According to SevenNet-0 (machine-learned potential), YScNb2Si2 (Ima2, orthorhombic) has a shear modulus (VRH average) of 24.81 GPa, an E_Hill of 69.19 GPa, a Poisson's ratio (Hill) of 0.394, a longitudinal sound velocity vl (polycrystalline) of 5.187 km/s, an isotropic aggregate VS of 2.168 km/s and a Debye temperature from elastic constants of 270.3 K.
At the PET-OMat-S (machine-learned potential) level, Ni3Ag2PtCu9 (Cm) shows a shear modulus (VRH average) of 53.12 GPa, an E_Hill of 142.3 GPa, a Poisson's ratio (Hill) of 0.340, a longitudinal sound velocity vl (polycrystalline) of 4.672 km/s, an isotropic aggregate VS of 2.301 km/s and a Debye temperature from elastic constants of 328.9 K.
According to MACE-MPA-0 (machine-learned potential), NiCu3Al4 (Cmmm, orthorhombic) (remark: doubtful: it relaxed to a cell whose proportions differ from the given one's by over 8%) has a shear modulus (VRH average) of 34.54 GPa, an E_Hill of 95.04 GPa, a Poisson's ratio (Hill) of 0.376, a longitudinal sound velocity vl (polycrystalline) of 5.489 km/s, an isotropic aggregate VS of 2.448 km/s and a Debye temperature from elastic constants of 350.9 K.
According to PET-MAD-S 1.6 (machine-learned potential), MgCdTe2 (Amm2, orthorhombic) has a shear modulus (VRH average) of 7.85 GPa, an E_Hill of 20.87 GPa, a Poisson's ratio (Hill) of 0.330, a longitudinal sound velocity vl (polycrystalline) of 2.571 km/s, an isotropic aggregate VS of 1.296 km/s and a Debye temperature from elastic constants of 132.5 K.
According to SevenNet-0 (machine-learned potential), Mn3Ni2 (P4/mmm) has a shear modulus (VRH average) of 44.60 GPa, an E_Hill of 122.9 GPa, an elastic constant C11 of 184.8 GPa, an elastic constant C12 of 142.2 GPa, an elastic constant C13 of 168.8 GPa and an elastic constant C33 of 230.8 GPa.
At the PET-OMat-S (machine-learned potential) level, FeCo2Ga (P4/mmm) shows a shear modulus (VRH average) of 81.82 GPa, an E_Hill of 212.9 GPa, an elastic constant C11 of 311.6 GPa, an elastic constant C12 of 76.99 GPa, an elastic constant C13 of 148.8 GPa and an elastic constant C33 of 232.1 GPa.
According to PET-OMat-S (machine-learned potential), Au2MgGeS4 (Pmn2_1, orthorhombic) has a shear modulus (VRH average) of 7.91 GPa, an E_Hill of 19.94 GPa, a Poisson's ratio (Hill) of 0.260, a longitudinal sound velocity vl (polycrystalline) of 2.141 km/s, an isotropic aggregate VS of 1.219 km/s and a Debye temperature from elastic constants of 139.6 K.
According to SevenNet-l3i5 (machine-learned potential), Re5Si (Cmmm, orthorhombic) (same cell size and shape as Re5Ga) has a shear modulus (VRH average) of 16.84 GPa, an E_Hill of 49.51 GPa, a Poisson's ratio (Hill) of 0.470, a longitudinal sound velocity vl (polycrystalline) of 4.108 km/s, an isotropic aggregate VS of 0.979 km/s and a Debye temperature from elastic constants of 134.7 K.
According to MACE-MPA-0 (machine-learned potential), Au2ZnGa3 (Pn-3m, cubic) has a shear modulus (VRH average) of 10.85 GPa, an E_Hill of 30.96 GPa, an elastic constant C11 of 77.62 GPa, an elastic constant C12 of 66.97 GPa, an elastic constant C44 of 17.41 GPa and a Poisson's ratio (Hill) of 0.427.
According to PET-OMat-S (machine-learned potential), MgMn2Hg2Te5 (Imm2, orthorhombic) has a shear modulus (VRH average) of 12.10 GPa, an E_Hill of 32.61 GPa, a Poisson's ratio (Hill) of 0.348, a longitudinal sound velocity vl (polycrystalline) of 3.019 km/s, an isotropic aggregate VS of 1.457 km/s and a Debye temperature from elastic constants of 150.2 K.
At the PET-MAD-S 1.6 (machine-learned potential) level, Sr4In2Cu6Sn3Ge5 (Fmm2, orthorhombic) shows a shear modulus (VRH average) of 38.07 GPa, an E_Hill of 96.46 GPa, a Poisson's ratio (Hill) of 0.267, a longitudinal sound velocity vl (polycrystalline) of 4.248 km/s, an isotropic aggregate VS of 2.396 km/s and a Debye temperature from elastic constants of 287.4 K.
At the SevenNet-l3i5 (machine-learned potential) level, IrPt2Cu3 (Pmmm, orthorhombic) shows a shear modulus (VRH average) of 58.05 GPa, an E_Hill of 160.0 GPa, a Poisson's ratio (Hill) of 0.378, a longitudinal sound velocity vl (polycrystalline) of 4.354 km/s, an isotropic aggregate VS of 1.927 km/s and a Debye temperature from elastic constants of 270.7 K.
According to PET-OMat-S (machine-learned potential), Au2Ni3B2 (C2/m, monoclinic) has a shear modulus (VRH average) of 58.34 GPa, an E_Hill of 158.1 GPa, a Poisson's ratio (Hill) of 0.355, a longitudinal sound velocity vl (polycrystalline) of 4.552 km/s, an isotropic aggregate VS of 2.159 km/s and a Debye temperature from elastic constants of 323.1 K.
At the GFN1-xTB (tight binding) level, Ag7Cu (I4/mmm, tetragonal) shows a shear modulus (VRH average) of 22.38 GPa, an E_Hill of 62.86 GPa, an elastic constant C11 of 128.7 GPa, an elastic constant C12 of 100.8 GPa, an elastic constant C13 of 99.34 GPa and an elastic constant C33 of 131.3 GPa.
According to MACE-MPA-0 (machine-learned potential), CoPt2Zn (P4mm, tetragonal) has a shear modulus (VRH average) of 68.23 GPa, an E_Hill of 182.8 GPa, an elastic constant C11 of 320.3 GPa, an elastic constant C12 of 107.8 GPa, an elastic constant C13 of 167.5 GPa and an elastic constant C33 of 204.3 GPa.
According to r2SCAN, AuCd2AlTe4 (I-42m, tetragonal) has a shear modulus (VRH average) of 16.98 GPa, an E_Hill of 45.51 GPa, an elastic constant C11 of 61.51 GPa, an elastic constant C12 of 40.07 GPa and an elastic constant C13 of 40.64 GPa.
At the PET-OMat-S (machine-learned potential) level, Cu2CaSiSSe3 (Cm) shows a shear modulus (VRH average) of 7.67 GPa, an E_Hill of 21.93 GPa, a Poisson's ratio (Hill) of 0.430, a longitudinal sound velocity vl (polycrystalline) of 3.812 km/s, an isotropic aggregate VS of 1.337 km/s and a Debye temperature from elastic constants of 160.4 K.
According to PET-OMat-S (machine-learned potential), SrCd5Se6 (C2/m, monoclinic) has a shear modulus (VRH average) of 24.60 GPa, an E_Hill of 62.41 GPa, a Poisson's ratio (Hill) of 0.269, a longitudinal sound velocity vl (polycrystalline) of 3.542 km/s, an isotropic aggregate VS of 1.992 km/s and a Debye temperature from elastic constants of 225.4 K.
At the r2SCAN level, Ca3PbH2 (Cmcm, orthorhombic) shows a shear modulus (VRH average) of 26.62 GPa, an E_Hill of 64.32 GPa, a Poisson's ratio (Hill) of 0.208, a longitudinal sound velocity vl (polycrystalline) of 4.199 km/s and an isotropic aggregate VS of 2.549 km/s.
At the PET-OMAD-S (machine-learned potential) level, Ag7Ge (Fm-3m) (on the lattice of Pd7Ge) shows a shear modulus (VRH average) of 54.44 GPa, an E_Hill of 151.0 GPa, an elastic constant C11 of 258.2 GPa, an elastic constant C12 of 203.9 GPa, an elastic constant C44 of 86.53 GPa and a Poisson's ratio (Hill) of 0.387.
According to r2SCAN, Cd2HgSe3 (Imm2, orthorhombic) has a shear modulus (VRH average) of 14.71 GPa, an E_Hill of 40.26 GPa, a Poisson's ratio (Hill) of 0.369, a longitudinal sound velocity vl (polycrystalline) of 3.356 km/s and an isotropic aggregate VS of 1.531 km/s.
According to MACE-MPA-0 (machine-learned potential), MgBi2O6 (C2/m, monoclinic) has a shear modulus (VRH average) of 39.18 GPa, an E_Hill of 102.7 GPa, a Poisson's ratio (Hill) of 0.310, a longitudinal sound velocity vl (polycrystalline) of 4.231 km/s, an isotropic aggregate VS of 2.220 km/s and a Debye temperature from elastic constants of 318.6 K.
According to SevenNet-l3i5 (machine-learned potential), Au2GaSb2 (Cmc21) has a shear modulus (VRH average) of 7.80 GPa, an E_Hill of 22.42 GPa, a Poisson's ratio (Hill) of 0.437, a longitudinal sound velocity vl (polycrystalline) of 2.738 km/s, an isotropic aggregate VS of 0.918 km/s and a Debye temperature from elastic constants of 105.8 K.
At the Stillinger-Weber (force field) level, Cd3S2Te (P6_3mc, hexagonal) shows a shear modulus (VRH average) of 30.16 GPa, an E_Hill of 76.08 GPa, an elastic constant C11 of 92.00 GPa, an elastic constant C12 of 33.26 GPa, an elastic constant C13 of 31.18 GPa and an elastic constant C33 of 103.1 GPa.
According to PET-OMAD-S (machine-learned potential), GaAl3SbAs3 (P3m1) has a shear modulus (VRH average) of 30.95 GPa, an E_Hill of 79.29 GPa, an elastic constant C11 of 101.1 GPa, an elastic constant C12 of 42.45 GPa, an elastic constant C13 of 32.88 GPa and an elastic constant C33 of 125.5 GPa.
At the SevenNet-l3i5 (machine-learned potential) level, Nb2TaMo (Fm-3m, cubic) shows a shear modulus (VRH average) of 22.32 GPa, an E_Hill of 64.61 GPa, an elastic constant C11 of 257.0 GPa, an elastic constant C12 of 179.5 GPa, an elastic constant C44 of 15.17 GPa and a Poisson's ratio (Hill) of 0.448.
According to PET-MAD-S 1.6+D3(BJ) (machine-learned potential), K2Na2PoS (P4/nmm, tetragonal) has a shear modulus (VRH average) of 11.22 GPa, an E_Hill of 28.70 GPa, an elastic constant C11 of 40.74 GPa, an elastic constant C12 of 5.20 GPa, an elastic constant C13 of 17.06 GPa and an elastic constant C33 of 36.19 GPa.
According to SevenNet-l3i5 (machine-learned potential), Co2PtCu4 (Imm2, orthorhombic) has a shear modulus (VRH average) of 57.98 GPa, an E_Hill of 158.2 GPa, a Poisson's ratio (Hill) of 0.365, a longitudinal sound velocity vl (polycrystalline) of 4.962 km/s, an isotropic aggregate VS of 2.290 km/s and a Debye temperature from elastic constants of 333.9 K.
At the PET-OMat-S (machine-learned potential) level, FeNi5Au2N2 (I4/mmm, tetragonal) shows a shear modulus (VRH average) of 62.91 GPa, an E_Hill of 169.9 GPa, an elastic constant C11 of 267.5 GPa, an elastic constant C12 of 159.3 GPa, an elastic constant C13 of 141.4 GPa and an elastic constant C33 of 286.2 GPa.
At the PET-MAD-S 1.6 (machine-learned potential) level, Ga5N2PAs2 (R3m) shows a shear modulus (VRH average) of 51.55 GPa, an E_Hill of 131.0 GPa, an elastic constant C11 of 158.5 GPa, an elastic constant C12 of 60.57 GPa, an elastic constant C13 of 51.98 GPa and an elastic constant C33 of 213.2 GPa.
At the SevenNet-l3i5 (machine-learned potential) level, NbRu (P4/nmm, tetragonal) shows a shear modulus (VRH average) of 41.27 GPa, an E_Hill of 116.2 GPa, an elastic constant C11 of 246.3 GPa, an elastic constant C12 of 207.9 GPa, an elastic constant C13 of 171.1 GPa and an elastic constant C33 of 288.4 GPa.
According to MACE-MPA-0 (machine-learned potential), CeCuPO (R-3m, rhombohedral) has a shear modulus (VRH average) of 59.55 GPa, an E_Hill of 152.8 GPa, an elastic constant C11 of 184.0 GPa, an elastic constant C12 of 70.57 GPa, an elastic constant C13 of 84.27 GPa and an elastic constant C33 of 217.5 GPa.